At the r2SCAN level, the As$_{i}$ defect in rutile magnesium fluoride (space group P4$_2$/mnm) (remark: the spin is unsure; a lower state may be missing) shows a no. of unpaired electrons for defect charge -2 of 1, a no. of unpaired electrons for defect charge -3 of 0.0, an As local moment for q = +2 (PAW sphere) of 0.46 Bohr magnetons, an As local moment for q = 0 (PAW sphere) of 0.41 Bohr magnetons and an As local moment for q = -2 (PAW sphere) of 0.37 Bohr magnetons.

At the r2SCAN level, the Be$_{Mg}$ defect in rock-salt magnesia shows a no. of unpaired electrons for defect charge +1 of 1 and a no. of unpaired electrons for defect charge 0 of 0.0.

According to r2SCAN+rVV10, the Mo$_{i}$ defect in h-boron nitride (space group P6$_3$/mmc) (remark: the spin is unsure; a lower state may be missing) has a no. of unpaired electrons for defect charge +2 of 2, a no. of unpaired electrons for defect charge +1 of 1, a no. of unpaired electrons for defect charge 0 of 0.0, a no. of unpaired electrons for defect charge -2 of 0.0, a Mo local moment for q = +2 (PAW sphere) of 1.68 Bohr magnetons and a Mo local moment for q = +1 (PAW sphere) of 0.92 Bohr magnetons.

According to r2SCAN, the Zn$_{Si}$ defect in alpha-quartz silicon dioxide (space group P3$_2$21) (remark: the spin is unsure) has a no. of unpaired electrons for defect charge 0 of 2, a no. of unpaired electrons for defect charge -1 of 1 and a no. of unpaired electrons for defect charge -2 of 0.0.

At the r2SCAN level, the Al$_{C}$ defect in 4H-silicon carbide (on the 2b site with 4 Si neighbours at a mean 1.88 Å) (remark: a lower state may be missing; the spin is unsure) shows a no. of unpaired electrons for defect charge +5 of 0.0, a no. of unpaired electrons for defect charge +3 of 2, a no. of unpaired electrons for defect charge +1 of 2 and a no. of unpaired electrons for defect charge -1 of 0.0.

According to r2SCAN, the As$_{i}$ defect in rutile (titania) (remark: a lower state may be missing) has a no. of unpaired electrons for defect charge +5 of 0.0, a no. of unpaired electrons for defect charge +3 of 0.0, a no. of unpaired electrons for defect charge +1 of 0.0 and a no. of unpaired electrons for defect charge 0 of 1.

According to r2SCAN, interstitial N in zinc-blende GaP (space group F-43m) (remark: the spin is unsure; a lower state may be missing) has a no. of unpaired electrons for defect charge +1 of 0.0, a no. of unpaired electrons for defect charge 0 of 1, a no. of unpaired electrons for defect charge -1 of 0.0 and a N local moment for q = 0 (PAW sphere) of 0.08 Bohr magnetons.

At the r2SCAN level, the C$_{N}$ defect in hexagonal indium(III) nitride shows a no. of unpaired electrons for defect charge 0 of 1 and a C local moment for q = 0 (PAW sphere) of 0.22 Bohr magnetons.

According to r2SCAN, the Ga$_{Ca}$ defect in α-calcium fluoride has a no. of unpaired electrons for defect charge +1 of 0.0, a no. of unpaired electrons for defect charge -1 of 0.0, a no. of unpaired electrons for defect charge -3 of 0.0 and a no. of unpaired electrons for defect charge -4 of 1.

According to r2SCAN, the Zn$_{Ga}$ defect in alpha-gallium(III) oxide (space group R$\bar{3}$c) (remark: the spin is unsure) has a no. of unpaired electrons for defect charge +1 of 2, a no. of unpaired electrons for defect charge 0 of 1, a no. of unpaired electrons for defect charge -1 of 0.0 and a Zn local moment for q = +1 (PAW sphere) of 0.20 Bohr magnetons.

At the r2SCAN+rVV10 level, the As$_{Cd}$ defect in wurtzite cadmium sulphide (space group P6$_3$mc) shows a no. of unpaired electrons for defect charge +3 of 0.0, a no. of unpaired electrons for defect charge +2 of 1, a no. of unpaired electrons for defect charge +1 of 0.0, a no. of unpaired electrons for defect charge 0 of 1, an As local moment for q = +2 (PAW sphere) of 0.09 Bohr magnetons and an As local moment for q = 0 (PAW sphere) of 0.36 Bohr magnetons.

According to r2SCAN, the N$_{i}$ defect in A-type lanthana (remark: the spin is unsure; a lower state may be missing; the guest may have taken a host atom's site) has a no. of unpaired electrons for defect charge -3 of 0.0.